Simulation summary

compound & symmetry & system & method & remark & result & measured \\
\hline
Co3Rh & R-3m & - & GGA-PBE & - & crystal density 9.716 g cm⁻³; mean nearest-neighbour (NN) spacing 2.501 Å; unit-cell edge length a 2.585 Å; cell parameter along the c axis 24.78 Å; ⟨dNN⟩ (Co site, 12-fold coordination) 2.554 Å & - \\
Zn2SSe & P3m1 & - & DFT-LDA & - & mean atomic volume 20.1 Å3/atom & - \\
LaMn2Ge2 (lanthanum manganese germanide) & I4/mmm & ferromagnetic & GGA-PBE & doubtful: it includes the strain energy of another functional's geometry & E_f -0.40 eV/atom & - \\
SnSSe & P3m1 & P3m1 ordered phase, 40% dissimilar pairs & r2SCAN+D3(BJ) & - & E_f -0.50 eV/atom & - \\
Mo2W2Se7Te & Pm & - & GFN1-xTB (tight binding) & doubtful: it relaxed to a cell whose proportions differ from the given one's by over 8%; without LO-TO splitting & highest phonon wavenumber at q = 0 (without LO–TO splitting) 303 1/cm & - \\
6H-SiC & P63mc & started as P63mc & r2SCAN meta-GGA & - & calculated minimum direct band gap 3.555 eV & SiC (cubic, F-43m): smallest direct gap 6.0 eV (300 K) \\
anti-Ruddlesden-Popper Ca4Sb2O & I4/mmm & +1.6% biaxial strain parallel to (001) & GGA-PBEsol & - & electron band mass 0.22 m₀ & - \\
PtSe2 & - & sheet, +0.75% biaxial strain in its plane & PET-OMat-S (machine-learned potential) & - & strain energy per atom 1.172 meV/atom; mean in-plane stress (σxx + σyy)/2 (negative in compression) 0.602 N/m & - \\
Mo6InAs (molybdenum indium arsenide) & Pm-3 & - & AM05 & - & DOS within ~0.2 eV of EF 0.519 states/eV per atom & - \\
Sn2SeTe & Cm & uniaxially strained by +1.5% along [001] & rSCAN & - & strain energy per atom 0.983 meV/atom; applied uniaxial stress (σ > 0 for tension) 0.714 GPa & - \\
Hf3ZrO8 & Amm2 & +5.4% shear strain between [010] and [100] & PBE0 & - & calculated band-gap energy 6.49 eV & - \\
hafnium titanate (HfTiO4) & P2/c & uniaxially strained by +1% along [001] & GGA-PBE & doubtful & harmonic average of the effective mass of holes over crystal directions 1.691 m₀ & - \\
Cr4GeS8 & F-43m & - & PET-OMat-S (machine-learned potential) & - & Hill-averaged shear modulus GH 52.15 GPa; VRH-averaged elastic modulus E 129.8 GPa; νH 0.245; longitudinal wave speed cL in a polycrystal 6.052 km s⁻¹; transverse elastic wave velocity in the polycrystal 3.519 km s⁻¹; Debye characteristic temperature from elastic data 458.6 K & - \\
Sb2SeTe2 & R3m & - & PBE+D3(BJ) & - & Hill-averaged shear modulus GH 26.28 GPa; VRH-averaged elastic modulus E 65.24 GPa; C11 85.32 GPa; C12 22.87 GPa; C13 28.88 GPa & - \\
TmFe2In intermetallic & Fm-3m & - & PET-OMat-S (machine-learned potential) & - & longitudinal wave speed cL in a polycrystal 3.089 km s⁻¹; transverse elastic wave velocity in the polycrystal 1.703 km s⁻¹; Debye characteristic temperature from elastic data 218.8 K & - \\
Mg2STe & P3m1 & -1.2% biaxial strain parallel to (11-20) & SCAN & - & calculated band-gap energy 2.02 eV & - \\
lanthanum aluminum germanide (LaAlGe) & P-6m2 & fixed LaGaGe cell & GGA-PBE & - & mean nearest-neighbour (NN) spacing 2.785 Å; ⟨dNN⟩ (Al site, 3-fold coordination) 2.518 Å & - \\
InAlSe3 (indium aluminum selenide) & R-3c & - & GGA-PBEsol & - & E_f -0.53 eV/atom & - \\
AgCuI2 & P3m1 & - & PBE+SOC & - & calculated minimum direct band gap 0.854 eV & - \\
L10 NiCo & - & - & SevenNet-0 (machine-learned potential) & - & mean atomic volume 10.8 Å3/atom & - \\
RuCo intermetallic & R-3m & - & vdW-DF2 & not the ground state & DOS within ~0.2 eV of EF 1.385 states/eV per atom; average Fermi velocity 4.123 10⁵ m/s; spin polarization around the Fermi energy -19.01 %; largest atomic spin magnetic moment 1.110 Bohr magnetons & - \\
CaSn3O4 & - & sheet, +3% biaxial strain in its plane & HSE06@PBE & - & calculated minimum direct band gap 2.861 eV & - \\
ScSi2NbO8 & I-4m2 & - & GGA-PBEsol & - & calculated minimum direct band gap 3.164 eV & - \\
spherocobaltite (cobalt(II) carbonate) & - & ferromagnetic & WC & - & largest atomic spin magnetic moment 2.598 Bohr magnetons & - \\